DFT results

r2SCAN-D4//ωB97X-D3(BJ) gives the gas-phase dissociation Hf(NMe2)(OH) → Hf(OH) + NMe2 (remark: not checked against measurements) a bond cleavage energy at 0 K of 3.63 eV.
PBE0-D3(BJ)//ωB97X-D3(BJ) predicts that the gas-phase dissociation PtBr(CO)2 → Pt(CO)2 + Br (remark: not checked against measurements) has a bond cleavage energy at 0 K of 1.73 eV.
PBE0-D3(BJ)//ωB97X-D3(BJ) gives the dissociation of WO2H into W(O)H and O in the gas phase (remark: not checked against measurements) a bond cleavage energy at 0 K of 7.17 eV.
B2GP-PLYP-D3(BJ)//ωB97X-D3(BJ) gives the dissociation of GeCl2Br into GeCl2 and Br in the gas phase (remark: not checked against measurements) a bond cleavage energy at 0 K of 1.39 eV.
ωB97M-V//ωB97X-D3(BJ) predicts that the gas-phase dissociation Ru(EtCp)Me(CO)2 → RuMe(CO)2 + EtCp (remark: not checked against measurements) has a bond cleavage energy at 0 K of 4.22 eV.
B2GP-PLYP-D3(BJ)//ωB97X-D3(BJ) predicts that the gas-phase dissociation TiMeCl → TiMe + Cl (remark: not checked against measurements) has a bond cleavage energy at 0 K of 4.98 eV.
PBE0-D3(BJ)//ωB97X-D3(BJ) predicts that Fe(CO)3(OH2) → Fe(CO)2(OH2) + CO (gas phase) (remark: not checked against measurements) has a bond cleavage energy at 0 K of 1.52 eV.
B2GP-PLYP-D3(BJ)//ωB97X-D3(BJ) gives Ti(SiCl3)Cl3 → TiCl3 + SiCl3 (gas phase) (remark: not checked against measurements) a bond cleavage energy at 0 K of 2.00 eV.
B2GP-PLYP-D3(BJ)//ωB97X-D3(BJ) predicts that the dissociation of TiCl(OH)3 into Ti(OH)3 and Cl in the gas phase (remark: not checked against measurements) has a bond cleavage energy at 0 K of 4.25 eV.
B2GP-PLYP-D3(BJ)//ωB97X-D3(BJ) gives the gas-phase dissociation RuMeF2 → RuF2 + CH3 (remark: not checked against measurements) a bond cleavage energy at 0 K of 1.96 eV.
r2SCAN-D4//ωB97X-D3(BJ) predicts that the gas-phase dissociation TiCl3(OMe) → TiCl2(OMe) + Cl (remark: not checked against measurements) has a bond cleavage energy at 0 K of 4.29 eV.
r2SCAN-D4//ωB97X-D3(BJ) gives the dissociation of VOBr2 into VBr2 and O in the gas phase (remark: not checked against measurements) a bond cleavage energy at 0 K of 6.23 eV.
PBE0-D3(BJ)//ωB97X-D3(BJ) predicts that the gas-phase dissociation AlBr3(PMe3) → AlBr3 + PMe3 (remark: not checked against measurements) has a bond cleavage energy at 0 K of 1.74 eV.
B2GP-PLYP-D3(BJ)//ωB97X-D3(BJ) predicts that the gas-phase dissociation tBuF → tBu + F (parent molecule: tert-butyl fluoride) (remark: not checked against measurements) has a bond cleavage energy at 0 K of 4.86 eV.
PBE0-D3(BJ)//ωB97X-D3(BJ) gives the gas-phase dissociation AlH3(py) → AlH2(py) + H (py: pyridine) (remark: not checked against measurements) a bond cleavage energy at 0 K of 3.19 eV.
B2GP-PLYP-D3(BJ)//ωB97X-D3(BJ) predicts that the gas-phase dissociation Ni(NH2) → Ni + NH2 (remark: not checked against measurements; the double hybrid and the other functionals disagree; spin-contaminated; an electronic state is unsure) has a bond cleavage energy at 0 K of 1.78 eV.
ωB97M-V//ωB97X-D3(BJ) gives Sc(SiH3)3 → Sc(SiH3)2 + SiH3 (gas phase) (remark: not checked against measurements) a bond cleavage energy at 0 K of 2.14 eV.
B2GP-PLYP-D3(BJ)//ωB97X-D3(BJ) predicts that the gas-phase dissociation Ru(CO)3(thf) → Ru(CO)2(thf) + CO (thf: tetrahydrofuran) (remark: not checked against measurements) has a bond cleavage energy at 0 K of 1.65 eV.
r2SCAN-D4//ωB97X-D3(BJ) gives the dissociation of ReO2F2 into ReO2F and F in the gas phase (remark: not checked against measurements) a bond cleavage energy at 0 K of 4.53 eV.
B2GP-PLYP-D3(BJ)//ωB97X-D3(BJ) gives the dissociation of CClBrI2 into CClBrI and I in the gas phase (remark: not checked against measurements) a bond cleavage energy at 0 K of 1.65 eV.
ωB97M-V//ωB97X-D3(BJ) predicts that the reaction OsH(g) → Os(g) + H(g) (remark: not checked against measurements) has a bond cleavage energy at 0 K of 2.59 eV.
PBE0-D3(BJ)//ωB97X-D3(BJ) predicts that SbO2(OH) → SbO2 + OH (gas phase) (remark: not checked against measurements) has a bond cleavage energy at 0 K of 2.67 eV.
PBE0-D3(BJ)//ωB97X-D3(BJ) gives the gas-phase dissociation AlMe(tBu) → AlMe + tBu (remark: not checked against measurements) a bond cleavage energy at 0 K of 1.35 eV.
ωB97M-V//ωB97X-D3(BJ) gives the gas-phase dissociation [CuCl]2 → CuCl + CuCl (remark: not checked against measurements) a bond cleavage energy at 0 K of 2.18 eV.
B2GP-PLYP-D3(BJ)//ωB97X-D3(BJ) predicts that the gas-phase dissociation Sn(OH)(dmamp) → Sn(dmamp) + OH (dmamp: 1-dimethylamino-2-methyl-2-propoxo) (remark: not checked against measurements) has a bond cleavage energy at 0 K of 4.17 eV.
B2GP-PLYP-D3(BJ)//ωB97X-D3(BJ) gives the gas-phase dissociation AlPhCl2 → AlPhCl + Cl (remark: not checked against measurements) a bond cleavage energy at 0 K of 5.08 eV.
ωB97M-V//ωB97X-D3(BJ) gives the gas-phase dissociation MoO2Cl(NEtMe) → MoO2Cl + NEtMe (remark: not checked against measurements) a bond cleavage energy at 0 K of 3.53 eV.
r2SCAN-D4//ωB97X-D3(BJ) gives the gas-phase dissociation ZrCp2Cl2 → ZrCpCl2 + Cp (remark: not checked against measurements) a bond cleavage energy at 0 K of 3.54 eV.
ωB97M-V//ωB97X-D3(BJ) predicts that the gas-phase dissociation SiMeI → SiMe + I (remark: not checked against measurements) has a bond cleavage energy at 0 K of 3.07 eV.
r2SCAN-D4//ωB97X-D3(BJ) gives the gas-phase dissociation WO(NMe2) → WO + NMe2 (remark: not checked against measurements; a ground state's spin is unsure) a bond cleavage energy at 0 K of 3.87 eV.
ωB97M-V//ωB97X-D3(BJ) predicts that the gas-phase dissociation Hf(MeCp)2Me(OMe) → Hf(MeCp)Me(OMe) + MeCp (remark: not checked against measurements) has a bond cleavage energy at 0 K of 4.14 eV.
ωB97M-V//ωB97X-D3(BJ) predicts that the gas-phase dissociation SiEtF2 → SiEtF + F (remark: not checked against measurements) has a bond cleavage energy at 0 K of 5.04 eV.